Simulation summary

crystal  space group  method  result
InNb2Ni2  P42/mnm, tetragonal  r2SCAN meta-GGA  resistivity times mean free path along worst axis 38.5 ×10⁻¹⁶ Ω m²
La2MoO6  P21/c, monoclinic  r2SCAN meta-GGA  formation energy -3.1 eV per atom